Simulation summary

Task: estimate the MS-PBEl result for ordered BaTe0.25Se0.75 (Im-3m, no. 229) (remark: doubtful: the cell and its end members may not have kept one structure).
Answer: enthalpy of mixing ΔH_mix from the Pm-3m end members BaTe and BaSe 25.80 meV/atom

Task: estimate the PBEsol0 result for Ba2TeSe (P4/mmm) (remark: doubtful: it includes the strain energy of another functional's geometry).
Answer: enthalpy of mixing ΔH_mix from the Pm-3m end members BaTe and BaSe 36.53 meV/atom